Task: estimate the PBEsol ΔSCF on r2SCAN+rVV10 geometries result for a C atom (bonded to 2 N, and to 3 Mo of the surface) of intact adsorbed 1,3-dimethylimidazol-2-ylidene on Mo(110) (clean surface) (adsorbed at an areal density of 0.89/nm²) (remark: not checked against measurements).
Answer: core-level C 1s binding-energy shift (relative to C bonded to 2 N in gaseous IMe, after adding the adsorbate-free surface's work function) -0.40 eV

Q: What does HISS give for O interstitial defect in amorphous InGaZnO4, cooling rate = 270 K/ps (at a site where it rests at charge 0 as a peroxide ion, with O bonded to In at 2.18 Å, In at 2.21 Å, and O bonded to In at 2.11 Å) (remark: a learned potential made the glass; not checked against measurements, and a related check on crystals missed; a single hole may be bound too weakly; one site in one model)?
A: The effective correlation energy U is -1.52 eV.

Task: estimate the harmonic transition-state theory on RPBE//rev-vdW-DF2 result for the dissociation of Ti(CH3CH(CH2)CH3)Cl3* into TiCl3* and CH3CH(CH2)CH3* on Al-terminated γ-TiAl(110) (remark: may include the slab's own magnetism).
Answer: log10 of the backward rate constant in s⁻¹ (300 °C, per site at unit coverages) 7.0

Task: estimate the ωB97M-V//r2SCAN+rVV10 result for the reaction Sc* + F* + HI(g) → ScI* + HF(g) at a top Sc atom (originally bonded to 5 F) on ScF3(100) (5-fold-coordinated site) (periodic surface cell, 1.62 nm² in area) (remark: not checked against measurements).
Answer: reaction energy of the ligand's uptake -0.05 eV

Task: estimate the r2SCAN result for an O atom (bonded to 1 In and 2 Ga; 3.17 Å from the defect) at an O vacancy holding two H (charge +2; as one H on metal and a hydroxyl; the missing O was bonded to 1 In and 2 Ga; nearest metals Ga at 1.8 Å, In at 2.1 Å, Ga at 2.2 Å, In at 3.3 Å and Ga at 3.6 Å) in amorphous indium gallium oxide with an atomic In:Ga ratio of 1:2 (remark: not checked against measurements; a learned potential made the glass; the structure isn't a minimum in HSE06; without the cell's charged background, about 0.2 eV higher per unit of positive charge; with the core hole its sign may differ).
Answer: initial-state O 1s binding-energy shift (relative to its element's mean in the defect-free film) -0.40 eV and initial-state O 1s binding-energy shift (relative to the same atom without the defect) 0.12 eV

Q: What does ωB97M-V/C-PCM//B3LYP-D4 give for the Sn–O bond-breaking reaction of HF with the Sn(OH)3-OSn(OH)2CH3 cluster (Sn-oxo photoresist model) in water (1 M etchant, 3 more waters treated explicitly, bond from the metal to the incoming group forms first) (remark: this method missed its lab check; the change with temperature is unreliable; rough, as its top isn't a saddle; the metal has fewer neighbors than in many solids, so may react far more easily than its film; the metal may hold too few waters; ωB97M-V's barriers on metals are below measured ones; forms with a further bridge, which can be much lower, were left out)?
A: The log10 of the Eyring rate per bond in s⁻¹ (80 °C, 1 mol/L of etchant) is 6.6.

Q: What does optB88-vdW on rev-vdW-DF2 geometries give for an ordered monolayer of the alcohol C4H10O (R-OH → RO* + ½ H2, R = butyl) on unmodified copper (111) (areal density 5.21 nm⁻², 2-molecule supercell) (remark: not checked against measurements; noisy by about 0.05 eV)?
A: The work function of the uncoated surface is 5.08 eV.

Q: What does detailed balance with unit sticking on r2SCAN+rVV10//rev-vdW-DF2 give for the Si-terminated MoSi2(10-11) slab (hexagonal bulk structure) with MoOCl4 adsorbed (remark: the same calculation in rev-vdW-DF2 missed its lab check on binding energies)?
A: The log10 of the desorption rate constant in s⁻¹ (200 °C) is -21.8, the log10 of the desorption rate constant in s⁻¹ (300 °C) is -14.8 and the log10 of the desorption rate constant in s⁻¹ (400 °C) is -10.0.